bare NiSi(010), in the setting Pnma, whose b is the shortest axis, surface Ni atom (bonded to 4 Si, and to N of the adsorbate; 0.2 Å above the adsorbate-free surface's top heavy atom) beside intact adsorbed NF3, coverage 0.89 per nm²; RPBE ΔSCF on r2SCAN+rVV10 geometries (remark: its lab check passed, but had no case like this; the thin slab distorts; the surface is metastable, as it has a lower form; its calibration, in a metal, may not carry over; at best metastable, as a reacted form is lower); binding energy Eb of the nickel 2p3/2 level with respect to the Fermi energy after calibration to one experimental line: 852.98 eV
Zn/V co-doped rocksalt AlN with 33.3% Zn and 16.7% V on the cation sites, fully relaxed, single Al24Zn16V8N48 SQS; r2SCAN+rVV10; mean Bader net atomic charge on aluminum: 2.53 e; mean Bader net atomic charge on vanadium: 2.00 e; mean Bader net atomic charge on zinc: 1.21 e; mean Bader net atomic charge on nitrogen: -2.00 e
SiO2 in P3_121, No. 152, low-quartz structure, stretched by the same strain along both in-plane axes of (11-20), thickness free to change; DFT-r2SCAN; Si-O bond length (most elongated bond) under a biaxial strain of 6%: 1.626 Å; Si-O bond length (most elongated bond) under a biaxial strain of 6.5%: 1.629 Å; Si-O bond length (most elongated bond) under a biaxial strain of 7%: 1.633 Å; Si-O bond length (most elongated bond) under a biaxial strain of 8%: 1.639 Å; Si-O bond length (most elongated bond) under a biaxial strain of 10%: 1.654 Å; Si-O bond length (most elongated bond) under a biaxial strain of 12%: 1.670 Å
clean β-Si3N4(0001) slab, Br atom (bonded to Si of the surface) of reacted HBr (split into Br (on Si) and H (on N)), adsorption density 0.67 nm⁻²; HSE06 ΔSCF on r2SCAN+rVV10 geometries (remark: its lab check passed, but had no case like this; the surface is metastable, as it has a lower form; other products may be lower); Br 3d5/2 core ionization energy (relative to the vacuum level of the surface with no adsorbate, calibrated using one experimental peak): 74.99 eV
Si(100)-(2×1), with one H on each dimer atom, reaction Mo(C6H6)2 → Mo(C6H6)* + C6H6, 1.18 nm² cell, gas at 10 Pa; transition-state theory on rev-vdW-DF2//r2SCAN+rVV10 (remark: not checked against measurements; other bonds change too); Arrhenius activation energy for desorption of the gaseous product at 250 °C: 0.25 eV; log10 of the rate coefficient for desorption of the gaseous product in s⁻¹ at 250 °C: 12.7
N on O's site in amorphous In-Ga-Zn oxide (In:Ga:Zn = 2:1:2), Fermi level at the conduction band minimum, against ½N2 and ½O2; DFT-HSE06 (remark: a learned potential made the glass; not checked against measurements, and a related check on crystals missed); σ(E_f) over sites, q = +1: 0.44 eV; σ(E_f) over sites, q = -1: 0.28 eV
aqueous reaction In(OH)2(H2O)-OSi(OH)3 + F⁻ (In–O cleavage, In silicate cluster model), explicit solvation by 3 further H2O, 1 mol dm⁻³ etchant, mechanism in which the metal first coordinates the new ligand; LC-ωPBE-D3(BJ)/SMD//B3LYP-D4 (remark: this method missed its lab check; includes the metal's uptake of water; the metal may hold too few waters; forms with a further bridge, which can be much lower, were left out); ΔGRC relative to isolated reactants (T = 25 °C): -5.2 kJ/mol; G(TS1) − G(separated reactants) for In–F formation at 25 °C: 11.4 kJ/mol; G_rel of the 1st intermediate (intact bond, new metal-bound group other than H2O, T = 25 °C, referenced to separated reactants): -21.8 kJ/mol; ΔG(TS2, 2 H transfers) vs. separated reactants at 25 °C: 9.4 kJ/mol; free energy of intermediate 2, with the bond unbroken and a new non-aqua ligand on the metal centre, relative to the isolated reactants at 25 °C: -6.1 kJ/mol; Gibbs free energy of TS3 (In-O bond cleavage) relative to the separated reactants at 25 °C: 7.9 kJ/mol
reaction chain-C6* → 2 CCC* on Al/Ir-terminated IrAl(110), chain-C6: a chain of bare carbon atoms; RPBE//rev-vdW-DF2; activation energy from the adsorbed reactant: 1.91 eV